{"compound": "near-interface C interstitial in nitrided SiO2/4H-SiC on the polar faces", "system": "5.5 Å into the amorphous SiO2 from interface 1, the Si face, (0001), of 4H-SiC against nitrided SiO2, bonded to 1 O + 1 Si at charge +2, bonded to 1 O + 2 Si at charge -1", "method": "HSE", "remark": "one site in one model", "total spin magnetization in charge state +2 [μ_B]": 0.00, "shortest bond length of the C atom, to O, charge state +2 [Å]": 1.112, "intrinsic atomic orbital (IAO) partial charge of C in charge state +2 [e]": 0.34}
{"compound": "nitrogen vacancy with an added fluorine atom near the interface of Si3N4 deposited on the polar faces of GaN", "system": "d = 1.4 Å into GaN, interface 1: Ga-polar GaN(0001)/Si3N4", "method": "HSE", "remark": "one site in one model", "total spin magnetization in charge state +2 [μ_B]": 0.00, "shortest bond length of the F atom, to Ga, charge state +2 [Å]": 2.162, "intrinsic atomic orbital (IAO) partial charge of F in charge state +2 [e]": -0.44}